1. amorphous InGaZnO4 of low density (5.53 g/cm³), In atom (bonded to 6 O; 3.34 Å from the defect) at an O vacancy (charge +2; the missing O was bonded to 2 In and 2 Zn; nearest metals In at 2.0 Å, Zn at 2.5 Å, In at 2.6 Å, Zn at 3.1 Å and Zn at 3.3 Å): r2SCAN (remark: such values missed their lab check, which had only other elements; a learned potential made the glass; includes a lasting rearrangement of the glass) quadrupole coupling C_Q of ¹¹⁵In -269 MHz, field-gradient asymmetry η 0.40